* Cs4(CN)I3 (R3m): r2SCAN meta-GGA crystal density 4.10 g/cm^3, decomposition energy (negative if stable) 49 meV/atom, crystal binding energy relative to isolated atoms 3.40 eV per atom
* Ir2MoO7 (Cmc21): r²SCAN+rVV10 crystal density 8.83 g/cm^3, decomposition energy (negative if stable) 94 meV/atom, crystal binding energy relative to isolated atoms 5.45 eV per atom, DOS(E_F) 0.30 per eV per atom
* GeV2Se5 (P-1): r²SCAN+rVV10 crystal density 5.45 g/cm^3, decomposition energy (negative if stable) 88 meV/atom, crystal binding energy relative to isolated atoms 4.09 eV per atom, DOS(E_F) 0.25 per eV per atom
* KLiTl3Lu3Cd3ZnMn2S13 (P3m1): r2SCAN meta-GGA crystal density 5.46 g/cm^3, decomposition energy (negative if stable) 31 meV/atom, crystal binding energy relative to isolated atoms 3.95 eV per atom